DFT results

formula, space group, system, method, remark, surface energy [J/m²]
hexagonal InPb2Bi, P-6m2, (11-24) surface plane, r²SCAN+rVV10, perhaps lowered by a distortion, 0.44
monoclinic Cd2Se3S, Pm, (001) surface plane, r²SCAN+rVV10, -, 0.43
cubic ScMgRhSn, F-43m, (311) surface plane, DFT-PBEsol, may be polar, 1.13
Rh3InBi2, P63/mcm, (10-11) surface, r²SCAN+rVV10, -, 1.06